Relaxed structures from a DFT study of interstitial Cu at the B core of the 30° Shockley partial in BP (F-43m)

They can include metastable forms and reference structures, such as a clean host or a free molecule. Learned potentials proposed many of the starting structures, and made any amorphous part.

The defect in the perfect supercell (B288CuP288), relaxed in r2SCAN:
577
Lattice="16.6672 -15.714 0 16.6672 15.714 0 0 0 12.8304" pbc="T T T"
P 16.668 -13.749 -0.001
B 18.52 -13.097 0
P 12.964 -11.126 -0.001
P 18.516 -11.133 0
B 14.816 -10.474 0
B 20.368 -10.482 0.001
P 9.259 -8.51 -0.001
P 14.814 -8.511 0
P 20.361 -8.519 0.001
B 11.111 -7.856 0
B 16.666 -7.857 0.001
B 22.213 -7.87 0.002
P 11.111 -5.892 0
P 16.662 -5.893 0.001
P 22.175 -5.909 0.002
B 23.988 -5.269 0.001
B 7.409 -5.238 -0.001
B 12.962 -5.238 0
B 18.513 -5.237 0.001
Cu 25.925 -4.582 0
P 7.408 -3.274 0
P 12.962 -3.275 0.001
P 18.513 -3.273 0.001
P 29.641 -3.271 -0.001
P 23.999 -3.22 0
B 3.706 -2.619 -0.001
B 9.26 -2.62 0
B 14.813 -2.62 0.001
B 20.364 -2.616 0.001
B 25.927 -2.527 -0.001
P 3.705 -0.655 0
P 9.26 -0.657 0.001
P 14.814 -0.656 0.001
P 20.366 -0.651 0
P 25.926 -0.604 -0.001
B 0.004 0.001 -0.001
B 5.557 -0.002 0
B 11.112 -0.003 0.001
B 16.666 0 0.001
B 22.217 0.006 0
P 5.556 1.961 0.001
P 11.113 1.96 0.001
P 16.667 1.964 0.001
P 22.22 1.97 -0.001
B 7.408 2.614 0.001
B 12.965 2.614 0.001
B 18.518 2.62 0
B 24.072 2.625 -0.001
B 29.635 2.625 -0.001
P 7.406 4.577 0.001
P 12.967 4.577 0.001
P 18.52 4.584 0
P 24.073 4.588 -0.001
B 9.26 5.229 0.001
B 14.818 5.235 0
B 20.371 5.24 -0.001
B 25.926 5.241 -0.001
P 9.26 7.191 0.001
P 14.821 7.199 0
P 20.372 7.203 -0.001
B 11.121 7.821 0
B 16.671 7.856 -0.001
B 22.223 7.858 -0.001
P 11.187 9.768 0
P 16.674 9.82 -0.001
P 22.224 9.822 -0.001
B 13 10.479 -0.001
B 18.524 10.476 -0.001
P 18.523 12.44 -0.001
B 15.744 -13.093 1.603
P 15.741 -11.129 1.604
P 21.293 -11.137 1.605
B 12.038 -10.474 1.603
B 17.593 -10.476 1.605
P 12.037 -8.51 1.604
P 17.589 -8.513 1.605
P 23.138 -8.525 1.607
B 8.334 -7.856 1.603
B 13.888 -7.857 1.604
B 19.441 -7.859 1.606
P 8.334 -5.892 1.603
P 13.887 -5.893 1.605
P 19.433 -5.894 1.608
B 10.185 -5.238 1.604
B 15.738 -5.238 1.605
B 21.281 -5.238 1.613
P 4.632 -3.274 1.603
P 10.186 -3.275 1.604
P 15.738 -3.274 1.605
P 21.28 -3.271 1.61
B 6.483 -2.62 1.604
B 12.037 -2.62 1.605
B 17.589 -2.618 1.605
B 23.125 -2.602 1.627
B 28.737 -2.603 1.609
P 0.929 -0.654 1.603
P 6.483 -0.656 1.604
P 12.038 -0.657 1.605
P 17.59 -0.654 1.605
P 23.141 -0.639 1.609
P 28.713 -0.64 1.605
B 2.78 -0.001 1.603
B 8.334 -0.003 1.605
B 13.889 -0.002 1.605
B 19.441 0.002 1.605
B 24.995 0.015 1.61
B 30.564 0.007 1.603
P 2.778 1.962 1.604
P 8.334 1.961 1.605
P 13.89 1.961 1.605
P 19.443 1.966 1.604
P 24.998 1.977 1.606
P 30.56 1.97 1.603
B 4.629 2.615 1.605
B 10.186 2.614 1.605
B 15.741 2.618 1.605
B 21.294 2.623 1.604
B 26.853 2.624 1.604
P 10.188 4.577 1.607
P 15.743 4.581 1.604
P 21.296 4.586 1.603
P 26.852 4.588 1.603
B 6.478 5.228 1.606
B 12.041 5.227 1.607
B 17.594 5.238 1.604
B 23.148 5.241 1.603
P 12.046 7.188 1.611
P 17.596 7.202 1.603
P 23.149 7.205 1.603
B 8.329 7.821 1.612
B 13.895 7.853 1.605
B 19.447 7.858 1.603
P 13.906 9.818 1.61
P 19.448 9.821 1.603
B 15.753 10.476 1.605
B 21.299 10.476 1.603
P 15.748 12.441 1.604
B 17.598 13.096 1.603
P 24.963 -5.946 1.668
B 26.896 -5.268 1.676
P 26.89 -3.22 1.666
P 16.669 -13.749 3.208
B 18.52 -13.095 3.208
P 12.963 -11.128 3.207
P 18.518 -11.132 3.209
B 14.815 -10.475 3.208
B 20.37 -10.478 3.209
P 9.259 -8.509 3.207
P 14.813 -8.511 3.208
P 20.366 -8.514 3.21
B 11.111 -7.856 3.207
B 16.665 -7.857 3.209
B 22.219 -7.861 3.212
P 11.111 -5.892 3.208
P 16.661 -5.893 3.21
P 22.207 -5.896 3.216
B 7.409 -5.238 3.207
B 12.962 -5.238 3.208
B 18.511 -5.238 3.212
B 24.056 -5.234 3.236
P 7.409 -3.274 3.207
P 12.962 -3.275 3.208
P 18.511 -3.273 3.211
P 24.069 -3.27 3.213
P 29.645 -3.272 3.215
B 3.707 -2.619 3.207
B 9.26 -2.62 3.208
B 14.813 -2.62 3.209
B 20.361 -2.616 3.213
B 25.916 -2.602 3.234
P 3.706 -0.655 3.207
P 9.26 -0.657 3.208
P 14.814 -0.656 3.209
P 20.366 -0.651 3.209
P 31.487 -0.652 3.208
P 25.924 -0.639 3.214
B 0.004 0.001 3.207
B 5.557 -0.002 3.208
B 11.112 -0.003 3.209
B 16.666 0 3.209
B 22.216 0.009 3.212
B 27.78 0.005 3.209
P 5.556 1.962 3.209
P 11.113 1.96 3.209
P 16.667 1.964 3.208
P 22.219 1.972 3.209
P 27.779 1.97 3.208
B 7.408 2.615 3.209
B 12.965 2.614 3.209
B 18.518 2.62 3.208
B 24.071 2.626 3.209
B 29.632 2.622 3.207
P 7.407 4.578 3.211
P 12.967 4.576 3.211
P 18.52 4.584 3.207
P 24.073 4.589 3.208
B 9.261 5.227 3.212
B 14.818 5.235 3.209
B 20.371 5.24 3.207
B 25.926 5.241 3.207
P 9.263 7.187 3.217
P 14.821 7.199 3.209
P 20.372 7.203 3.207
B 11.117 7.843 3.215
B 16.671 7.856 3.208
B 22.223 7.859 3.207
P 11.136 9.803 3.244
P 16.675 9.82 3.209
P 22.225 9.822 3.207
B 12.979 10.476 3.213
B 18.525 10.476 3.207
P 18.523 12.44 3.207
B 14.826 13.097 3.209
B 15.742 -13.094 4.811
P 15.741 -11.13 4.811
P 21.296 -11.133 4.813
B 12.037 -10.474 4.811
B 17.592 -10.476 4.812
P 12.036 -8.511 4.811
P 17.59 -8.512 4.813
P 23.147 -8.516 4.814
B 8.333 -7.856 4.811
B 13.888 -7.857 4.812
B 19.442 -7.858 4.814
P 8.334 -5.892 4.811
P 13.886 -5.893 4.812
P 19.437 -5.894 4.815
P 25 -5.896 4.822
B 10.185 -5.238 4.811
B 15.737 -5.238 4.813
B 21.287 -5.237 4.817
B 26.852 -5.238 4.821
P 4.632 -3.274 4.811
P 10.185 -3.275 4.812
P 15.738 -3.274 4.813
P 21.29 -3.272 4.814
P 26.855 -3.271 4.821
B 6.483 -2.62 4.811
B 12.037 -2.621 4.812
B 17.588 -2.618 4.814
B 23.142 -2.615 4.815
B 28.708 -2.615 4.812
P 0.929 -0.654 4.811
P 6.483 -0.656 4.812
P 12.038 -0.657 4.812
P 17.59 -0.654 4.813
P 28.707 -0.651 4.812
P 23.145 -0.649 4.813
B 2.78 0 4.811
B 8.335 -0.003 4.812
B 13.889 -0.003 4.812
B 19.441 0.002 4.813
B 24.996 0.009 4.815
B 30.559 0.002 4.811
P 2.779 1.964 4.812
P 8.335 1.961 4.813
P 13.891 1.96 4.813
P 19.443 1.967 4.812
P 24.998 1.972 4.812
P 30.558 1.966 4.811
B 4.631 2.617 4.812
B 10.187 2.613 4.814
B 15.741 2.617 4.812
B 21.294 2.623 4.812
B 26.852 2.623 4.811
P 10.188 4.576 4.815
P 15.743 4.581 4.812
P 21.296 4.587 4.811
P 26.852 4.587 4.811
B 6.481 5.234 4.813
B 12.041 5.23 4.814
B 17.594 5.238 4.811
B 23.147 5.242 4.811
P 12.044 7.192 4.817
P 17.596 7.202 4.811
P 23.149 7.205 4.811
B 8.332 7.852 4.815
B 13.894 7.854 4.813
B 19.447 7.858 4.81
P 13.901 9.819 4.816
P 19.45 9.822 4.811
B 15.75 10.476 4.812
B 21.3 10.477 4.811
P 15.749 12.441 4.812
B 17.599 13.096 4.811
P 16.668 -13.749 6.415
B 18.52 -13.095 6.415
P 12.963 -11.129 6.415
P 18.518 -11.131 6.416
B 14.815 -10.476 6.415
B 20.37 -10.477 6.416
P 9.259 -8.51 6.415
P 14.813 -8.512 6.415
P 20.368 -8.513 6.416
B 11.111 -7.856 6.415
B 16.665 -7.857 6.416
B 22.22 -7.858 6.417
P 11.11 -5.892 6.415
P 16.662 -5.893 6.416
P 22.217 -5.894 6.417
B 7.409 -5.238 6.415
B 12.961 -5.238 6.416
B 18.512 -5.238 6.416
B 24.07 -5.237 6.416
P 7.409 -3.274 6.415
P 12.961 -3.275 6.416
P 18.514 -3.273 6.416
P 24.073 -3.272 6.415
P 29.636 -3.273 6.414
B 3.708 -2.619 6.415
B 9.26 -2.62 6.415
B 14.812 -2.62 6.416
B 20.366 -2.616 6.416
B 25.924 -2.614 6.415
P 3.706 -0.655 6.415
P 9.26 -0.657 6.416
P 14.814 -0.656 6.416
P 20.367 -0.652 6.416
P 31.486 -0.653 6.414
P 25.926 -0.649 6.414
B 0.003 0.001 6.414
B 5.557 -0.001 6.415
B 11.112 -0.004 6.416
B 16.665 0 6.416
B 22.218 0.004 6.415
B 27.779 0.004 6.414
P 5.556 1.963 6.416
P 11.113 1.959 6.416
P 16.667 1.964 6.416
P 22.22 1.969 6.415
P 27.779 1.968 6.414
B 7.408 2.616 6.416
B 12.965 2.614 6.416
B 18.518 2.62 6.415
B 24.072 2.626 6.414
B 29.631 2.621 6.414
P 7.408 4.58 6.417
P 12.968 4.576 6.416
P 18.52 4.584 6.415
P 24.073 4.589 6.414
B 9.261 5.233 6.417
B 14.818 5.235 6.416
B 20.37 5.241 6.415
B 25.926 5.241 6.414
P 9.261 7.196 6.417
P 14.821 7.199 6.415
P 20.372 7.204 6.414
B 11.113 7.852 6.416
B 16.671 7.856 6.415
B 22.223 7.859 6.414
P 11.117 9.818 6.415
P 16.676 9.82 6.414
P 22.225 9.822 6.414
B 12.969 10.476 6.415
B 18.525 10.476 6.414
P 18.525 12.44 6.414
B 14.82 13.096 6.414
B 15.742 -13.094 8.018
P 15.741 -11.13 8.019
P 21.296 -11.133 8.02
B 12.037 -10.474 8.018
B 17.592 -10.476 8.019
P 12.036 -8.511 8.019
P 17.59 -8.512 8.02
P 23.147 -8.515 8.019
B 8.333 -7.856 8.018
B 13.888 -7.857 8.019
B 19.442 -7.858 8.019
P 8.334 -5.892 8.019
P 13.886 -5.893 8.019
P 19.437 -5.894 8.018
P 25 -5.896 8.01
B 10.185 -5.238 8.019
B 15.737 -5.238 8.02
B 21.287 -5.237 8.016
B 26.853 -5.238 8.01
P 4.632 -3.274 8.018
P 10.185 -3.275 8.02
P 15.738 -3.274 8.02
P 21.29 -3.272 8.018
P 26.856 -3.271 8.008
B 6.483 -2.62 8.019
B 12.037 -2.621 8.02
B 17.588 -2.618 8.019
B 23.142 -2.614 8.016
B 28.708 -2.615 8.015
P 0.929 -0.654 8.018
P 6.483 -0.656 8.019
P 12.038 -0.657 8.02
P 17.59 -0.654 8.02
P 28.707 -0.651 8.016
P 23.145 -0.649 8.017
B 2.78 0 8.018
B 8.335 -0.002 8.02
B 13.889 -0.003 8.02
B 19.441 0.002 8.019
B 24.996 0.009 8.014
B 30.559 0.002 8.017
P 2.779 1.964 8.019
P 8.335 1.961 8.02
P 13.891 1.96 8.02
P 19.443 1.967 8.019
P 24.998 1.973 8.016
P 30.558 1.966 8.018
B 4.631 2.617 8.019
B 10.187 2.613 8.019
B 15.741 2.617 8.02
B 21.294 2.623 8.017
B 26.852 2.623 8.017
P 10.188 4.576 8.018
P 15.743 4.581 8.019
P 21.296 4.587 8.018
P 26.852 4.587 8.018
B 6.481 5.235 8.02
B 12.041 5.23 8.018
B 17.594 5.238 8.019
B 23.147 5.242 8.018
P 12.044 7.192 8.015
P 17.596 7.202 8.018
P 23.149 7.205 8.018
B 8.332 7.852 8.018
B 13.894 7.854 8.018
B 19.447 7.858 8.018
P 13.901 9.819 8.014
P 19.449 9.822 8.018
B 15.75 10.476 8.016
B 21.3 10.477 8.018
P 15.749 12.441 8.015
B 17.599 13.096 8.017
P 16.669 -13.749 9.622
B 18.52 -13.095 9.622
P 12.963 -11.128 9.622
P 18.518 -11.132 9.623
B 14.815 -10.475 9.622
B 20.37 -10.478 9.623
P 9.259 -8.509 9.622
P 14.813 -8.511 9.623
P 20.366 -8.514 9.623
B 11.111 -7.856 9.622
B 16.665 -7.857 9.623
B 22.219 -7.861 9.622
P 11.111 -5.892 9.623
P 16.661 -5.893 9.623
P 22.208 -5.895 9.617
B 7.408 -5.238 9.622
B 12.962 -5.238 9.623
B 18.512 -5.237 9.621
B 24.056 -5.234 9.597
P 7.409 -3.274 9.623
P 12.962 -3.275 9.624
P 18.511 -3.273 9.622
P 24.07 -3.27 9.618
P 29.646 -3.272 9.613
B 3.707 -2.619 9.622
B 9.26 -2.62 9.623
B 14.813 -2.62 9.624
B 20.361 -2.616 9.619
B 25.916 -2.602 9.595
P 3.706 -0.655 9.622
P 9.26 -0.657 9.623
P 14.814 -0.656 9.624
P 20.366 -0.651 9.622
P 31.487 -0.652 9.62
P 25.924 -0.639 9.615
B 0.004 0.001 9.621
B 5.557 -0.002 9.623
B 11.112 -0.003 9.624
B 16.666 0 9.624
B 22.216 0.009 9.618
B 27.78 0.006 9.619
P 5.556 1.962 9.623
P 11.113 1.96 9.624
P 16.667 1.964 9.623
P 22.22 1.972 9.62
P 27.779 1.97 9.62
B 7.408 2.615 9.623
B 12.965 2.614 9.623
B 18.518 2.62 9.623
B 24.071 2.627 9.619
B 29.632 2.622 9.621
P 7.407 4.578 9.623
P 12.967 4.576 9.622
P 18.52 4.584 9.623
P 24.073 4.589 9.621
B 9.262 5.227 9.621
B 14.818 5.235 9.623
B 20.371 5.24 9.622
B 25.926 5.241 9.621
P 9.263 7.188 9.615
P 14.821 7.199 9.621
P 20.372 7.204 9.622
B 11.117 7.843 9.617
B 16.671 7.856 9.622
B 22.223 7.859 9.622
P 11.137 9.804 9.586
P 16.675 9.82 9.62
P 22.224 9.822 9.622
B 12.979 10.476 9.616
B 18.524 10.476 9.621
P 18.523 12.44 9.621
B 14.826 13.097 9.618
B 15.744 -13.093 11.226
P 15.741 -11.129 11.226
P 21.294 -11.136 11.227
B 12.038 -10.474 11.226
B 17.593 -10.476 11.227
P 12.037 -8.51 11.226
P 17.59 -8.513 11.227
P 23.138 -8.525 11.226
B 8.334 -7.856 11.226
B 13.889 -7.856 11.227
B 19.441 -7.859 11.227
P 8.334 -5.892 11.226
P 13.887 -5.893 11.227
P 19.433 -5.894 11.225
P 24.963 -5.946 11.164
B 26.896 -5.269 11.155
B 10.185 -5.238 11.227
B 15.738 -5.238 11.227
B 21.281 -5.237 11.221
P 4.632 -3.274 11.226
P 10.186 -3.274 11.227
P 15.738 -3.274 11.228
P 21.28 -3.271 11.222
P 26.891 -3.22 11.163
B 6.483 -2.62 11.226
B 12.037 -2.62 11.227
B 17.589 -2.618 11.227
B 23.125 -2.602 11.204
B 28.737 -2.603 11.219
P 0.929 -0.654 11.225
P 6.483 -0.656 11.227
P 12.038 -0.657 11.228
P 17.59 -0.654 11.227
P 23.141 -0.639 11.221
P 28.714 -0.64 11.223
B 2.78 -0.001 11.226
B 8.335 -0.003 11.227
B 13.889 -0.002 11.228
B 19.441 0.002 11.226
B 24.995 0.015 11.218
B 30.564 0.007 11.225
P 2.778 1.962 11.226
P 8.334 1.961 11.227
P 13.89 1.961 11.227
P 19.443 1.966 11.226
P 24.998 1.977 11.222
P 30.56 1.97 11.225
B 4.629 2.615 11.227
B 10.187 2.614 11.228
B 15.741 2.618 11.227
B 21.294 2.623 11.225
B 26.853 2.624 11.224
P 10.188 4.577 11.226
P 15.743 4.581 11.227
P 21.296 4.586 11.226
P 26.852 4.588 11.225
B 6.478 5.228 11.227
B 12.041 5.227 11.225
B 17.594 5.238 11.226
B 23.148 5.241 11.225
P 12.046 7.188 11.22
P 17.596 7.202 11.226
P 23.149 7.205 11.226
B 8.329 7.821 11.222
B 13.895 7.853 11.226
B 19.447 7.858 11.226
P 13.906 9.818 11.219
P 19.448 9.822 11.225
B 15.753 10.476 11.223
B 21.299 10.476 11.226
P 15.748 12.441 11.224
B 17.598 13.096 11.225
P 31.487 -0.651 12.829
B 27.787 0.014 12.829
P 27.782 1.976 12.829
B 14.824 13.098 12.829
